Computed values

MgPt2Ag in P4/mmm by DFT-r2SCAN → L* value 79, CIELAB red-green coordinate a* 2, b* coordinate in CIELAB colour space 2, CIE 1976 a,b chroma 3
Zn₃Fe₅ in Cmmm by DFT-r2SCAN → L* value 82, CIELAB red-green coordinate a* -1, b* coordinate in CIELAB colour space 7, CIE 1976 a,b chroma 7